DFT results

We ran HSE06 ΔSCF on r²SCAN geometries on the carbon–magnesium complex (C_O–Mg_Hf) in m-HfO2 (charge -2, on the O site with 3 Hf at 2.04 to 2.14 Å, atom: C with 1 O at 1.59 Å and 3 Hf at 2.15 to 2.33 Å, part of the defect) (remark: such values missed their lab check) and found that its core-level C 1s binding-energy shift (relative to interstitial C at charge +4) is -10.23 eV.
When the first TS of aqueous H2O2-mediated Al-N bond oxidation in the AlN model cluster Al(OH)2(H2O)-NH2 (3 further explicit waters, etchant at 1 mol/L, multistep oxidation; at this point: Al-O forms and 2 H transfers) is calculated with ωB97M-V/SMD//B3LYP-D4, the Al-N Wiberg bond order (bond to the leaving group) is 0.37, the intrinsic atomic orbital charge on the central Al is 1.48 e, the intrinsic atomic orbital charge on the leaving N is -0.80 e and the Al-O Wiberg bond order (forming bond) is 0.32.
We ran HSE06 hybrid DFT on a •In≡P2O dangling bond with an added F, near the HfO2/InP(001) interface with In termination (in InP, 1.0 Å from the lower cation-terminated InP(001)/HfO2 interface (no. 2)) (remark: one site in one model; one charge is only metastable; a lower structure may be missing; the passivant also bonds to other atoms; its depth differs with its charge; this method missed its lab check) and found that its transition level above valence band of InP (+1/0) is -0.53 eV.
We ran optB88-vdW//rev-vdW-DF2 on the reaction C2H2* → CHC* + H* on Al-terminated Ni2Al3(10-11) (remark: the same calculation in rev-vdW-DF2 missed its lab check) and found that its activation barrier from the adsorbed reactant is 1.60 eV and its energy of the transition state relative to the gas-phase reactant is -1.35 eV.